Computed values

When Co diffusion along the Σ7 (21-30)[0001] symmetric tilt grain boundary in hcp Ru is calculated with r2SCAN (remark: this method missed its lab check), the activation energy for migration of the Co–vacancy pair on Ru sites along [0001] is 1.91 eV and the activation energy for migration of the Co–vacancy pair on Ru sites along [45̄10] is 2.67 eV.